Computed values

Compound & Symmetry & Theory & Remark & Result \\
\hline
rhombohedral Ag$_3$TeF & R3, rhombohedral & PBEsol+D3 & doubtful: it relaxed to a cell whose proportions differ from the given one's by over 8% & min. optical phonon freq. at Γ (imag. as negative) 71.29 1/cm \\
orthorhombic Hf$_3$CO$_2$ & Immm, orthorhombic & HSE06 hybrid DFT & - & min. optical phonon freq. at Γ (imag. as negative) 81.80 1/cm \\
rhombohedral Ti$_2$PtN & R$\bar{3}$m, rhombohedral & r2SCAN meta-GGA & - & min. optical phonon freq. at Γ (imag. as negative) 103.1 1/cm; phonon-limited in-plane resistivity ρ$_{ab}$ at room temperature 18.08 uOhm cm; c-axis ρ$_e$-ph at room temperature 78.62 uOhm cm; electron-phonon coupling parameter 0.435; electronic mean free path at room temperature 5.364 nm \\
ScTiAu4Al2 & P4/mmm & DFT-LDA & - & min. optical phonon freq. at Γ (imag. as negative) 31.64 1/cm \\
LaFe2SbAs & Cmcm & DFT (PBEsol) & - & min. optical phonon freq. at Γ (imag. as negative) -58.20 1/cm \\
Ba2CoZnN & P4/mmm & DFT (PBEsol) & - & min. optical phonon freq. at Γ (imag. as negative) 32.66 1/cm \\
orthorhombic WAlO$_4$ & Cmmm, orthorhombic & DFT (PBEsol) & - & min. optical phonon freq. at Γ (imag. as negative) 146.7 1/cm \\
In3Al2P2Sb3 & R3m & N12 & - & min. optical phonon freq. at Γ (imag. as negative) 27.94 1/cm \\